DFT (r2SCAN) predicts that MgPb<sub>2</sub>SSe<sub>2</sub> (Cmc2<sub>1</sub>, No. 36) has a min. optical phonon freq. at Γ (imag. as negative) of 34.74 1/cm.
DFT-PBEsol predicts that Zr<sub>3</sub>CoNi<sub>2</sub>Al<sub>3</sub> (P-62m, No. 189) has a min. optical phonon freq. at Γ (imag. as negative) of 136.8 1/cm.
PET-OMat-S (machine-learned potential) gives LuScAsTe (R3m) a min. optical phonon freq. at Γ (imag. as negative) of 101.8 1/cm.
HSEsol gives divanadium nitride (Pnnm, No. 58) a min. optical phonon freq. at Γ (imag. as negative) of 216.0 1/cm.
MACE-MPA-0 (machine-learned potential) predicts that W<sub>5</sub>Mo<sub>4</sub> (C2/m, No. 12) has a min. optical phonon freq. at Γ (imag. as negative) of 91.49 1/cm.
PBEsol+D3(BJ) predicts that H<sub>4</sub>GeNCl<sub>3</sub> (R3, No. 146) (external pressure of 1 GPa) has a min. optical phonon freq. at Γ (imag. as negative) of 65.72 1/cm.
MEAM (force field) predicts that Co<sub>2</sub>Fe<sub>3</sub> (C2/m, No. 12) ((001) plane strained biaxially by +2.4%) has a min. optical phonon freq. at Γ (imag. as negative) of 78.03 1/cm.
DFT-PBEsol gives Cu2Ag2Zn (I4/mmm) a min. optical phonon freq. at Γ (imag. as negative) of 90.88 1/cm.